First-principles data

| Crystal | Space group | Case | Theory | Remark | Result |
|---|---|---|---|---|---|
| NiAl(110) surface carrying 9.7 F atoms per nm² on its terrace | - | etch step *AlF2 + *F → AlF3(g) (the Al is an adatom, and takes F from the terrace), 0.92 nm² supercell | r2SCAN+rVV10 | not checked against measurements; other bonds change too | activation barrier from the start of the path 0.12 eV; backward barrier from the adsorbed product state 0.30 eV; effective activation energy Ea,eff (largest uphill climb from any state to a later one, desorption included) 2.35 eV |
| bare TiN(100) | - | reaction Ru(EtCp)(dmpd) → Ru(EtCp)* + dmpd* (Ru(EtCp)(dmpd) = (2,4-dimethylpentadienyl)(ethylcyclopentadienyl)ruthenium), 1.16 nm² cell | rev-vdW-DF2//r2SCAN+rVV10 | r2SCAN+rVV10 missed its lab check on barriers; a higher saddle may lie on the way; crowded by its periodic images | transition-state energy relative to the adsorbed state 1.33 eV; ΔETS (vs. separated reactants) 0.37 eV |
| Al3Nb | #139 | Nb lattice sites left vacant at random, D0_22 phase, defects on 25% of Nb sites, or 6.2 per 100 total sites | r2SCAN on PBEsol geometries | - | rough proportion of the projected density of states (PDOS) at the Fermi energy due to aluminum 30 %; rough proportion of the projected density of states (PDOS) at the Fermi energy due to niobium 70 % |
| gaseous Si(OtBu)⁻ | - | triplet, anion of: (tert-butoxo)silicon | ωB97X-D3(BJ) | - | Si partial atomic charge (Hirshfeld) -0.57 e; Hirshfeld charge on the tert-butoxide ligand -0.43 e; net Hirshfeld spin population at the Si site 1.72; Hirshfeld spin on the OC(CH3)3 fragment 0.29 |
| a-InGaZnO4 (cooling rate 3 K/ps) | - | O atom (bonded to 2 In and 2 Zn; 3.67 Å from the defect) at interstitial H (charge -1; as a hydroxyl; nearest metals Ga at 2.3 Å, Zn at 2.5 Å, Zn at 2.6 Å, In at 3.0 Å and Zn at 3.1 Å) | LAK on r2SCAN geometries | such values missed their lab check; a learned potential made the glass; it may ionize in a larger cell; metals trap two of the electrons, and in HSE06 such forms are almost never as stable as charge +1 | nuclear quadrupole coupling constant C_Q of ¹⁷O -1.98 MHz |
| a-Si3N4 slab terminated by NH2 (4.3 nm⁻²) and NH (4.3 nm⁻²) | - | reaction N-H* + Ru(tmm)(CO)3 → N-Ru(CO)3(tmm·H)* (Ru(tmm)(CO)3 = tricarbonyl(trimethylenemethane)ruthenium) at a full inhibitor layer of HCOOH (bound by HCOOH + NH2* → CHO2* + NH3; 4.3 per nm²), less one molecule per cell,, 10 Pa gas pressure, 1.16 nm² cell | transition-state theory on optB88-vdW//r2SCAN+rVV10 | not checked against measurements; from a constrained structure, not a true saddle; its edge-sharing tetrahedra may be unusually reactive; one patch of a glass that a learned potential made; the product can fall back, so it assumes a further step that takes 1 s; the slab has a lower form; the true top may be higher; with estimated vibrations | base-10 logarithm of the per-site net rate in s⁻¹ at 150 °C, assuming no competing reactions -10.7; base-10 logarithm of the per-site net rate in s⁻¹ at 250 °C, assuming no competing reactions -11.3; base-10 logarithm of the per-site net rate in s⁻¹ at 350 °C, assuming no competing reactions -11.6 |
| single gas-phase pair of neutral C and Rb atoms | - | lowest unrestricted SCF solution located | scalar-relativistic r2SCAN | - | excess of α over β electrons at an interatomic distance of 1.5 Å 1; excess of α over β electrons at an interatomic distance of 1.6 Å 1; excess of α over β electrons at an interatomic distance of 1.8 Å 1; excess of α over β electrons at an interatomic distance of 2 Å 3; excess of α over β electrons at an interatomic distance of 2.2 Å 3 |
| the reaction Al(CH3)3Br* → Al(CH3)3* + Br* on W(110) | - | - | r2SCAN+rVV10//rev-vdW-DF2 | the same calculation in rev-vdW-DF2 missed its lab check; a bond is so stretched that an adsorbate may be little more than its pieces; no saddle, as the path falls straight to the products; further bonds break past the saddle | energy of the highest point on the proposed path relative to the adsorbed reactant 0.15 eV |
| the reaction PF2O* → PF2* + O* on Co(0001) | - | - | optB88-vdW//rev-vdW-DF2 | the same calculation in rev-vdW-DF2 missed its lab check | forward activation barrier from the adsorbed reactant 1.12 eV |
| Al | #225 | Te replacing Al at the coherent twin interface with (111) twin plane | r2SCAN (VASP) | this method missed its lab check | change in fault energy per 1% of sites, estimated for a dilute random solid solution -5.7 mJ/m² |
| L12 Al3Sc | #221 | manganese-on-aluminum substitution | RPBE | not checked against measurements | defect relaxation volume -0.7 Å3; solute local moment 3.1 μ_B; defect-induced change in total magnetic moment 2.9 μ_B; (dE_f/dε_∥)_min over orientations, (001) biaxial strain, tension positive 4 meV/%; (dE_f/dε_∥)_max over orientations, (001) biaxial strain, tension positive 8 meV/%; strain sensitivity of the defect formation energy under [100] uniaxial tensile stress, signed minimum over orientations 0 meV/% |
| single gas-phase pair of neutral H and P atoms | - | lowest state found, head-on (180° c.m. scattering), c.m. energies | scalar-relativistic CCSD(T) | not checked against measurements | apsis of the collision at 1000 eV 0.1138 angstrom; apsis of the collision at 3000 eV 0.0518 angstrom |
| gas-phase dissociative electron attachment e⁻ + S(OH)(OiPr) → S(OiPr)⁻ + OH | - | - | CCSD(T)//ωB97X-D3(BJ) | not checked against measurements | thermochemical threshold at 0 K 1.41 eV |
| bare Ru(10-10) | - | removal of one surface atom as Ru(g), 0.92 nm² cell | RPBE//r2SCAN+rVV10 | not checked against measurements; an upper bound; its electronic state is in doubt; r2SCAN+rVV10's magnetism here may be an artefact | lowest removal energy found among the sites, with any ligands supplied by the surface 6.92 eV |
| loss of one H atom from adsorbed N(CH3)2 to the Mo(111) surface, leaving CH3NCH2* and H* | - | - | harmonic transition-state theory on rev-vdW-DF2 | this method missed its lab check on barriers | 200 °C forward rate constant, log10(k/s⁻¹) 7.2; 300 °C forward rate constant, log10(k/s⁻¹) 8.2; 400 °C forward rate constant, log10(k/s⁻¹) 8.8; log10(k_rev/s⁻¹) at 300 °C, per site at unit coverages 4.6 |
| PF3⁻ formation via W atom loss upon electron attachment to gas-phase W(PF3) | - | - | r2SCAN-D4//ωB97X-D3(BJ) | not checked against measurements; includes a large, rough spin-orbit shift; a ground state's spin is unsure | thermochemical threshold at 0 K 1.25 eV |